First-principles data

Task: estimate the revTPSS result for AlBN2 (Pmm2) (at 4 GPa) (remark: doubtful).
Answer: electron effective mass m* 0.46 m0

Task: estimate the r²SCAN result for NbPd2Au (R-3m) (on the lattice of VPd2Au).
Answer: elastic Debye temperature θ_D 286.6 K

Task: estimate the r²SCAN result for ZrNbCAs (P-3m1) (+2.4% biaxial strain in the (10-10) plane).
Answer: cell length c 25.00 Å, mass density 7.139 g cm⁻³, mean distance to the closest neighbouring atom 2.389 Å, smallest first-neighbour distance of niobium 2.232 Å, distance from niobium to the furthest atom in its first coordination sphere 2.306 Å and lattice strain perpendicular to the (10-10) planes -1.989 %

Q: What does vdW-DF-cx give for InPd2Zn (P4/mmm)?
A: The DOS near E_F (about ±0.2 eV) is 0.405 states/eV per atom, the ⟨v_F⟩ is 7.224 10⁵ m/s, the isotropic shear modulus μ (Hill approximation) is 32.72 GPa, the modulus of elasticity (Hill average) is 91.20 GPa, the energy per atom referenced to the Fm-3m structure is 7.55 meV/atom and the ν_VRH is 0.393.

Task: estimate the SevenNet-l3i5 (machine-learned potential) result for In3Ni5 (Cmmm) (under biaxial strain of -0.8% in the (010) plane).
Answer: volume 14.4 A^3/atom

Q: What does PBEsol+DMFT give for Ni4Cu3 (I4/mmm)?
A: The largest local d moment surviving at long times in the paramagnet is 0.306 μ_B, the maximum equal-time d-shell moment is 1.012 μ_B and the QP mass enhancement is 2.149.

Q: What does LDA give for LiO2Br (P42/ncm) (under biaxial strain of -2.4% in the (001) plane) (remark: doubtful: it relaxed to a cell whose proportions differ from the given one's by over 8%)?
A: The calculated E_g is 0.80 eV.

Q: What does PET-OMat-S (machine-learned potential) give for Al6OsReU4 (P-3m1) (+3% axial strain in the [0001] direction)?
A: The elastic strain energy is 8.246 meV/atom and the uniaxial stress (tension positive) is 4.902 GPa.